DFT-r2SCAN predicts that Sc substituting for Zn in Cu2ZnSnS4 in I-4 (1 in 4) has a substitution energy E_sub of -1.5 eV.
r²SCAN-L gives NiVO4 in No. 15 a calculated HOMO-LUMO gap of 0.000 eV.
BEEF-vdW predicts that Cs4CrTe4(110) surface in No. 121 (t_film = 5.3 Å) has an E_vac − E_VBM of 3.6 eV.
DFT-r2SCAN gives PtNi2Ge4(0001) surface in No. 166 (t_film = 16.9 Å) a work function φ of 4.2 eV.
DFT (LDA) gives MgZr2N in R3m a near-Fermi-level density of states (DOS, window half-width ≈ 0.2 eV) of 0.727 states/eV per atom and an average Fermi velocity of 3.144 10⁵ m/s.
PET-OMat-S (machine-learned potential) gives MnSn4Te5 in No. 79 (remark: not the ground state) an isotropic shear modulus μ (Hill approximation) of 16.97 GPa, an E_VRH of 43.46 GPa, an elastic stiffness coefficient c11 of 86.87 GPa, an elastic stiffness coefficient c12 of 22.76 GPa, an elastic stiffness coefficient c13 of 9.50 GPa and an elastic stiffness coefficient c33 of 52.88 GPa.
r²SCAN+rVV10 predicts that ScPt5Si in No. 123 has an atomic volume of 15 Å3/atom.
DFT-HSE06 gives Cd3SSeTe(10-10) surface in No. 186 (t_film = 7.5 Å) a calculated smallest valence-to-conduction band gap at the same k-point of 1.795 eV.